As1 Zn1 Zr2 [P2_1/m] by DFT (r2SCAN) -> volume 19 Å³/atom
Al1 Hf2 [I4/mcm], (101) surface by DFT (r2SCAN) -> electron work function 3.8 eV